Compound, System, Method, Remark, Clean-wall barrier for an equal wall area [eV]
an interstitial Li at the 180° domain wall on (010) in polar orthorhombic (Pca21) Hf0.5Zr0.5O2, "with the tetragonal pattern reversed and the polar layers in register, which is locally Pbca, cations ordered in planes that alternate along c, charge +1, defect at (0, 0, 0.5) of the non-polar parent's cell, one defect per 53 Å² of wall, wall moving with oxygen crossing the cation plane", HSE06 on r²SCAN+rVV10 geometries, not checked against measurements, 0.849
Y in place of Hf at the 180° domain wall on (010) in polar orthorhombic (Pca21) Hf0.5Zr0.5O2, "with the tetragonal pattern kept and the polar layers in register, cations ordered in planes that alternate along c, charge -1, defect at (0, 0, 0) of the non-polar parent's cell, one defect per 53 Å² of wall, wall moving with oxygen staying in its cation tetrahedron", r²SCAN on r²SCAN+rVV10 geometries, not checked against measurements, 0.158
scandium replacing aluminum paired with a vacancy of nitrogen at the 180-degree domain wall on (10-10) in wurtzite AlN, "zigzag IDB* wall, defect with q = +1 at (0.333, 0.667, 0) + (-0.333, 0.333, 0) (non-polar parent cell, fractional), A_wall = 185 Å² per defect, flat-wall switching path", LDA on r²SCAN+rVV10 geometries, not checked against measurements, 5.791
H⁺ bound to O at the 180° (100) domain wall in orthorhombic Pca2_1 Hf0.5Zr0.5O2, "with the tetragonal pattern reversed and the polar layers in register, cations ordered in planes that alternate along c, charge +1, defect at (0.25, 0.25, 0.25) of the non-polar parent's cell, 4-fold O site, one defect per 51 Å² of wall, wall moving with oxygen crossing the cation plane", r²SCAN+rVV10, not checked against measurements, 0.112
substitutional Bi on the Pb site at the (101)-oriented head-to-tail 90° domain wall of tetragonal PbTiO3, "defect of charge +1 located at (0, 0, 0) in the paraelectric parent cell, one per 89 Å² of wall area", PBEsol on r²SCAN+rVV10 geometries, not checked against measurements; a lower bound, 0.047
Si-for-Al substitution at the (10-10) 180° domain wall of wurtzite-structure AlN, "zigzag wall with the IDB* structure, biaxial strain ⊥ c = +4%, q = +1, wall area 94 Å²/defect, wall planarity enforced during motion", HSE06 on r²SCAN+rVV10 geometries, not checked against measurements, 1.975
Sc in place of Hf at the 180° domain wall on (010) in polar orthorhombic (Pca21) HfO2, "with the tetragonal pattern kept and the polar layers in register, charge -1, defect at (0, 0, 0) of the non-polar parent's cell, one defect per 53 Å² of wall, wall moving with oxygen staying in its cation tetrahedron", r²SCAN on r²SCAN+rVV10 geometries, not checked against measurements, 0.282
Ta-for-Al substitution at the (11-20) 180° domain wall of wurtzite-structure AlN, "armchair 180° wall, charge state +2, A = 107 Å² per defect, wall moved as a whole and held flat", HSE06 on r²SCAN+rVV10 geometries, not checked against measurements, 2.017
Y impurity replacing Hf at the 180° DW on (010) in the polar o-phase (Pca2_1) of HfO2, "tetragonal mode preserved across the wall, polar layers in registry, charge state -1, defect at (0, 0, 0) in the nonpolar parent cell, one defect per 53 Å² of wall, wall motion with O remaining inside its cation tetrahedron", PBEsol on r²SCAN+rVV10 geometries, not checked against measurements, 0.234
Hf in place of Al at the 180° domain wall on (21-30) in wurtzite AlN, "an IDB* with a kink every 2½ cells, whose step moves those kinks, at +4% biaxial strain across the polar axis, charge +1, one defect per 83 Å² of wall", HSE06 on r²SCAN+rVV10 geometries, not checked against measurements, 0.654
Y in place of Al paired with O in place of N at the 180° domain wall on (10-10) in wurtzite AlN, "the zigzag inversion boundary IDB*, charge +1, defect at (0.333, 0.667, 0) and (0.333, 0.667, -0.5) of the non-polar parent's cell, one defect per 93 Å² of wall, wall moving held flat", PBEsol on r²SCAN+rVV10 geometries, not checked against measurements, 2.868
Zn-for-Ga substitution at the (10-10) 180° domain wall of wurtzite-structure GaN, "zigzag inversion domain boundary (IDB*), charge state q = -1, one defect per 99 Å² of wall, planar wall motion", r²SCAN on r²SCAN+rVV10 geometries, not checked against measurements, 3.418
Al-for-Zn substitution at the (10-10) 180° domain wall of wurtzite-structure ZnO, "zigzag inversion domain boundary (IDB*), charge state q = +1, one defect per 201 Å² of wall, planar wall motion", r²SCAN+rVV10, not checked against measurements, 2.947
Ta_Ti at the 180° (100) domain wall in tetragonal BaTiO3, "epitaxially strained to SrTiO3 (a and b fixed), charge state q = +1, defect at fractional coordinates (0.5, 0.5, 0.5) of the non-polar parent cell, one defect per 65 Å² of wall, planar wall motion", HSE06 on r²SCAN+rVV10 geometries, not checked against measurements; may not be converged with the cell's length, 0.413
H-for-N substitution at the (10-10) 180° domain wall of wurtzite-structure AlN, "zigzag inversion domain boundary (IDB*), charge state q = +2, one defect per 93 Å² of wall, planar wall motion", PBEsol on r²SCAN+rVV10 geometries, not checked against measurements, 2.868
O-site vacancy defect within a 180° ferroelectric domain wall lying in the (10-10) plane of wurtzite ZnO, "zigzag inversion domain boundary (IDB*), charge state q = +2, one defect per 101 Å² of wall, planar wall motion", r²SCAN on r²SCAN+rVV10 geometries, not checked against measurements, 1.477
Al_Ti at the 180° (100) domain wall in tetragonal PbTiO3, "epitaxially strained to SrTiO3 (a and b fixed), charge state q = -1, defect at fractional coordinates (0.5, 0.5, 0.5) of the non-polar parent cell, one defect per 65 Å² of wall, planar wall motion", LDA on r²SCAN+rVV10 geometries, not checked against measurements; may not be converged with the cell's length, 0.360
H⁺ bound to O at the 180° (010) domain wall in orthorhombic Pca2_1 ZrO2, "tetragonal order parameter of opposite sign on the two sides, polar layers in registry, local Pbca stacking, charge q = +1, defect at (0.25, 0.75, 0.25) referred to the nonpolar parent cell, O site (CN 3), 54 Å² of wall per defect, wall moves by O shifting across the cation plane", LDA on r²SCAN+rVV10 geometries, not checked against measurements, 0.690
O vacancy at the 180° domain wall on (100) in polar orthorhombic (Pca2₁) HfO2, "with the tetragonal pattern reversed and the polar layers in register, charge +2, defect at (0.25, 0.25, 0.25) of the non-polar parent's cell, 4-fold O site, one defect per 51 Å² of wall, wall moving with oxygen crossing the cation plane", HSE06 on r²SCAN+rVV10 geometries, not checked against measurements, 0.097
Sc impurity replacing Zr at the 180° DW on (010) in the polar o-phase (Pca2_1) of ZrO2, "tetragonal mode preserved across the wall, polar layers in registry, charge state -1, defect at (0, 0, 0) in the nonpolar parent cell, one defect per 54 Å² of wall, wall motion with O remaining inside its cation tetrahedron", HSE06 on r²SCAN+rVV10 geometries, not checked against measurements, 0.041
Sr in place of Hf at the 180° domain wall on (100) in polar orthorhombic (Pca21) HfO2, "with the tetragonal pattern reversed and the polar layers in register, charge -2, defect at (0, 0, 0) of the non-polar parent's cell, one defect per 51 Å² of wall, wall moving with oxygen crossing the cation plane", r²SCAN on r²SCAN+rVV10 geometries, not checked against measurements, 0.090
N impurity replacing O at the 180° DW on (010) in the polar o-phase (Pca2_1) of HfO2, "with the tetragonal pattern reversed and the polar layers in register, which is locally Pbca, charge -1, defect at (0.25, 0.25, 0.25) of the non-polar parent's cell, 4-fold O site, one defect per 53 Å² of wall, wall moving with oxygen staying in its cation tetrahedron", r²SCAN+rVV10, not checked against measurements, 2.124
proton bound to O at the 180° domain wall on (100) in tetragonal BaTiO3, "epitaxially strained to SrTiO3 (a and b fixed), charge state q = +1, defect at fractional coordinates (0.5, 0, 0.5) of the non-polar parent cell, one defect per 65 Å² of wall, planar wall motion", r²SCAN on r²SCAN+rVV10 geometries, not checked against measurements, 0.312
N_O at the 180° (100) domain wall in tetragonal PbTiO3, "epitaxially strained to SrTiO3 (a and b fixed), charge state q = -1, defect at fractional coordinates (0, 0.5, 0.5) of the non-polar parent cell, one defect per 65 Å² of wall, planar wall motion", PBEsol on r²SCAN+rVV10 geometries, not checked against measurements, 0.317